Q: What does DFT (r2SCAN) give for interstitial H at the prismatic stacking fault on (11-20) in GaN (space group P63mc) (with a shift of 1/2[1-101], charge +1) (remark: not checked against measurements)?
A: The minimum segregation energy over the fault sites (E<sub>seg</sub> < 0 when bound) is -1.080 eV.